Calculated properties

a-In–Ga–Zn–O with cation ratio In:Ga:Zn = 1:1:2, Ga atom (with a share of the trapped electrons; neighbours O at 1.86, 1.87 and 1.95 Å; nearest metal In at 2.58 Å; 2.98 Å from the defect) at interstitial H (charge -1; as a hydroxyl; nearest metals Zn at 2.5 Å, Ga at 2.5 Å, Zn at 2.6 Å, Ga at 2.7 Å and Zn at 2.8 Å) by DFT-r2SCAN (remark: a learned potential made the glass; metals trap two of the electrons, and in HSE06 such forms are almost never as stable as charge +1; includes a lasting rearrangement of the glass) → sphere-projected s population difference for the same atom (defective minus defect-free) 0.10